Computed values

DFT-PBEsol run on FeCo₃ in I4/mmm, no. 139 finished: elastic constant C13 = 193.6 GPa, elastic constant C33 = 303.5 GPa, elastic constant C44 = 148.4 GPa, largest spin moment on one atom = 2.550 μB, Poisson's ratio (Hill average) = 0.310, longitudinal speed of sound in a polycrystal = 6.312 km/s
DFT-HSE06 run on Cu₂SnS₂Se (110) surface in Cmc2₁, no. 36, 11.6 Å thick layer finished: electron affinity = 4.78 eV
HISS run on ZrCo4Ge6 in I-42m, (100) surface, 9.2 Å film finished: calculated band gap = 0.00 eV
r2SCAN+rVV10 run on K₂NaFeO₃ in Cmme, no. 67, N_{O} (next to 1 Fe), substituted fraction x = 1/12 finished: net spin moment of the cell = 1 μB, largest spin moment on one atom = 3.652 μB
optB86b-vdW run on MoFePtNi, (100) film, about 7 Å thick, with Ru for the outermost Fe (remark: doubtful) finished: calculated band gap = 0.00 eV
r2SCAN+SOC run on TlSe-type InGaSe2 in I4/mcm, (100) surface, 12.2 Å film finished: work function = 5.19 eV
OFR2 run on NbCrN in P4/nmm, no. 129 finished: density of states within about 0.4 eV of the Fermi level = 0.383 states/eV per atom
r2SCAN+rVV10 run on BaMnS₂O₈ in R3̄, no. 148, neutral V_{O} (4-fold site), 36-atom host supercell, chemical potentials taken from the elemental phases (remark: doubtful: it includes the strain energy of another functional's geometry) finished: defect formation energy = 3.30 eV